Calculated properties

Crystal & System & Method & Remark & Bader atomic charge Q of the attacked indium centre [e] & Bader charge q(O) of the leaving atom [e] & Bader charge on the O atom of the molecule [e] & QTAIM charge of the transferred H atom [e] \\
\hline
amorphous In2O3 & reaction In-O + H2O → In-OH + H-O of one molecule with one In-O bond, at one 2.15 Å bond picked as typical, with the attacked In bonded to 5 O, and the leaving O to 4 In at angles of 96°, 102° and 110° to the bond, in the product & r²SCAN+rVV10 & a learned potential made the glass; other bonds change too; the molecule falls apart with no barrier; the attacked bond doesn't fully break & 1.95 & -1.29 & -1.30 & 0.62 \\